Computed values

- In₃O₈Sc₄Tl [Pm, no. 6]: DFT-HSE06 formation energy per atom -2.41 eV atom⁻¹
- NiAs-type CuSn [P6₃/mmc, no. 194], point defect Au_Sn, sublattice concentration 1/16: MACE-MPA-0 (machine-learned potential) substitutional energy 0.30 eV
- PtSrZn(100) [P4/nmm, no. 129], 4.3 Å thick: DFT-PBEsol electron work function 2.71 eV
- ordered Mg₀.₅Zn₀.₅TiO₃ [R3, no. 146]: DFT-PBEsol Hill-averaged shear modulus G_H 75.31 GPa, isotropic Young's modulus in the Voigt–Reuss–Hill (VRH) scheme 198.4 GPa, ΔE_mix vs. R3̄ ZnTiO₃ and R3̄ MgTiO₃ -2.457 meV/atom, polycrystalline Poisson's ratio ν (Hill average) 0.317, longitudinal acoustic velocity (polycrystalline average) 7.846 km s⁻¹, v_t (polycrystal) 4.060 km s⁻¹
- Ag₄BaMg₂Zn(112̄0) [R3̄m, no. 166], 6.9 Å thick: DFT-HSE06 electron work function 3.19 eV
- ordered In₂S₁.₅Se₁.₅ [Pm, no. 6]: r²SCAN+D3(BJ)-ATM+SOC electron band mass 0.17 m₀
- Fe₅Pd₇ [C2/m, no. 12]: MEAM (force field) compression modulus 168 GPa
- Ge₂PtTi₆ [P6̄2m, no. 189], neutral point defect V_Ti (13-fold site), 27-atom supercell: DFT-r2SCAN average outward displacement of the defect's nearest neighbors -0.022 Å, maximum host-atom displacement 0.147 Å
- S₂Ta₃ [I4/mmm, no. 139], neutral point defect Oᵢ, relative to the pure elements, supercell of 25 atoms: DFT (LDA) (remark: doubtful: it includes the strain energy of another functional's geometry) defect formation energy -2.56 eV
- Al₂Co₃Mo [P4/mmm, no. 123]: DFT-PBEsol compression modulus 223 GPa
- Pt5Sn [Cmmm], (100) surface, 10.0 Å film: r²SCAN+SOC surface energy per unit area 1.66 J m-2
- Mg₃Pd₂PtY₃(101̄0) [P6̄2m, no. 189], 12.6 Å thick: DFT-r2SCAN surface energy per unit area 1.22 J m-2
- Magnéli phase O₉Ti₅, point defect Zr_Ti (site 6 of 6), sublattice concentration 1/10: DFT-r2SCAN length of lattice vector a 5.636 Å, lattice constant b 7.199 Å, lattice parameter c 8.533 Å, mean dopant-site bond length (CN = 6) 2.079 Å, relative change in mean atomic volume 2.617 %
- OsRu2Pd4 [C2/m]: DFT-PBEsol average volume per atom 14.1 A^3/atom
- ordered Ge₀.₅SiSn₀.₅C [P6₃mc, no. 186], point defect Sb_Sn, sublattice concentration 1/8: DFT-HSE06 density of states within about 0.4 eV of the Fermi energy 0.131 states/eV per atom
- NiPtScSn [F4̄3m, no. 216], neutral point defect Sn_Pt, relative to the pure elements, supercell of 32 atoms: BEEF-vdW (remark: doubtful: it includes the strain energy of another functional's geometry) defect formation energy 3.27 eV
- InGa7PSb7 [Cm], neutral Sb interstitial, 32-atom cell, from the pure elements: DFT-PBEsol (remark: doubtful: it relaxed to a cell whose proportions differ from the given one's by over 8%) defect formation energy 2.43 eV
- As₂B₃Sb [I4̄m2, no. 119], point defect Sn_As, sublattice concentration 1/10: MACE-MPA-0 (machine-learned potential) substitutional energy 1.32 eV
- Pb2SO4F2 [C2/c], (001) surface, 4.1 Å film: DFT-HSE06 computed energy band gap 5.88 eV
- Co₅Pd [P3̄m1, no. 164]: DFT (LDA) total magnetic moment per atom 1.42 μ_B/atom
- MgSnSr₂(110) [Fm3̄m, no. 225], 11.3 Å thick: HISS computed energy band gap 0.00 eV
- MnFe4PtNi2 [Cm]: PET-OMat-S (machine-learned potential) average volume per atom 12.5 A^3/atom
- Ag4Sn [I4/m]: DFT-HSE06 (remark: doubtful: it includes the strain energy of another functional's geometry) formation energy per atom -0.01 eV atom⁻¹
- Y2ZrZn3 [P-3m1], neutral Zr-on-Zn antisite (8-fold site), 36-atom cell: DFT-HSE06 density of states within about 0.4 eV of the Fermi energy 0.653 states/eV per atom
- Ba₃OS₂ [P3̄m1, no. 164], neutral point defect V_S, 24-atom supercell: DFT-HSE06 (remark: doubtful: the moment doesn't fit the electron count, so bands are partly filled on this k-mesh) computed largest spacing between adjacent energy levels near the Fermi level 1.789 eV, computed E_LUMO − E_HOMO 0.000 eV, total magnetic moment per cell 1.5 Bohr magnetons, maximum local spin moment 0.025 Bohr magnetons
- AgAu₄Pd₄(100) [I4/mmm, no. 139], 8.4 Å thick: DFT-r2SCAN surface energy per unit area 1.48 J m-2
- Br₄Cl₂TeTl₂(110) [C2/m, no. 12], 11.9 Å thick: PET-MAD-S 1.6 (machine-learned potential) surface energy per unit area 0.05 J m-2
- Al₅Co₄Rh [P4/mmm, no. 123], point defect Ni_Rh, sublattice concentration 1/4: DFT-r2SCAN (remark: doubtful) substitutional energy 0.58 eV
- Ba9In4 [P-1]: DFT-r2SCAN length of lattice vector a 5.986 Å, lattice constant b 10.42 Å, lattice parameter c 10.42 Å
- Al₂Nb₂Ti₃(0001) [R3̄m, no. 166], 20.0 Å thick: DFT-HSE06 density of states within about 0.2 eV of the Fermi energy 0.834 states/eV per atom
- Ge₃MoPt₂ [Pmc2₁, no. 26], neutral point defect V_Pt (10-fold site), relative to the pure elements, supercell of 24 atoms: DFT-r2SCAN defect formation energy 1.61 eV
- AgAl₃Ta₂ [P6₃/mmc, no. 194], neutral point defect Al_Ag, relative to the pure elements, supercell of 36 atoms: r²SCAN+SOC (remark: doubtful: it includes the strain energy of another functional's geometry) defect formation energy -0.17 eV